## NaAl11O17 (P63/mmc)
HSE06 results
elastic constant C33: 276 GPa
elastic constant C44: 41.7 GPa
elastic constant C66: 105 GPa
experiment: C33 = 245 GPa (beta alumina, single crystal, inelastic neutron scattering), C44 = 50 GPa (beta alumina, single crystal, inelastic neutron scattering), C66 = 108 GPa (beta alumina, single crystal, optical interferometry)

## AgAuTe4 (P2/c)
LDA results
elastic constant C33: 111 GPa
elastic constant C44: 21.0 GPa
elastic constant C66: 42.2 GPa